First-principles data

According to PBEsol, ordered Sn0.5Ge0.5P (I-42d, no. 122) has an energy of formation of 0.13 eV/atom. According to PBEsol, GaAlN2 (P3m1) has an energy of formation of -1.06 eV/atom. At the PBEsol level, CdBaPF (P4/nmm, no. 129) shows an energy of formation of -1.84 eV/atom. According to revPBE, GeC (R-3m) (remark: doubtful: it includes the strain energy of another functional's geometry) has an energy of formation of 0.58 eV/atom. According to WC, NiCoSi (F-43m, no. 216) (remark: doubtful: it includes the strain energy of another functional's geometry) has an energy of formation of -0.07 eV/atom. At the PBE level, AgInTe2 (R3m) shows an energy of formation of -0.24 eV/atom. When AgInTe2 (I-42d) is measured, the formation enthalpy is -123 kJ/mol. According to RPBE, W2Re2S5Se3 (P3m1) (remark: doubtful: it includes the strain energy of another functional's geometry) has an energy of formation of -0.34 eV/atom. At the PBE level, Al2Sc5N7 (R-3m, no. 166) shows an energy of formation of -1.66 eV/atom. At the PBEsol level, InSbSe3 (Immm, no. 71) (remark: doubtful: it includes the strain energy of another functional's geometry) shows an energy of formation of -0.21 eV/atom. At the SevenNet-0 (machine-learned potential) level, Bi2Mn3Zr3 (R32, no. 155) shows an energy of formation of 0.07 eV/atom. According to MACE-MPA-0 (machine-learned potential), Hf3TiN4 (Pm-3m) has an energy of formation of -1.80 eV/atom. According to PBE, AgCuNiPd (Cm, no. 8) has an energy of formation of 0.10 eV/atom. At the PBEsol level, ZrGeO4 (P-4m2) shows an energy of formation of -2.40 eV/atom. At the PBEsol level, Ni2PdRuGe4 (Pm, no. 6) shows an energy of formation of -0.38 eV/atom. At the LDA level, ordered Sn0.625Ge0.375O (Cm, no. 8) (remark: doubtful: it includes the strain energy of another functional's geometry) shows an energy of formation of -1.48 eV/atom. At the PBE level, ordered K0.5Li0.5Ta0.5Nb0.5O3 (R3, no. 146) (remark: doubtful: it includes the strain energy of another functional's geometry) shows an energy of formation of -2.59 eV/atom.